Simulation summary

Ca2CdZn3Te6 [P3m1]
functional: LDA
mean electron effective mass: 0.12 electron masses

AgCdAlTe3 [Cm]
functional: PBEsol
mean electron effective mass: 0.08 electron masses

SrH2PbO2Cl2 [Cm]
functional: LAK
remark: doubtful
mean electron effective mass: 0.91 electron masses

Rb3LuBr4Cl2 [P-1]
functional: r2SCAN+D4
mean electron effective mass: 0.41 electron masses